Calculated properties

- tetragonal MgPtIn in #107: r²SCAN lattice parameter a 3.483 Å, c-axis lattice parameter 8.849 Å, mass per unit volume 10.34 g/cc, ⟨d_NN⟩ 2.795 Å, separation of the closest pair of atoms 2.793 Å
- ZrPd6Si4 in P-6m2, Zn substituting for Pd (4-fold site), 1 in 18: r²SCAN lattice parameter a 7.132 Å, c-axis lattice parameter 3.736 Å, mean dopant–neighbour distance over the 4 closest atoms 2.489 Å, change in average atomic volume -0.007 %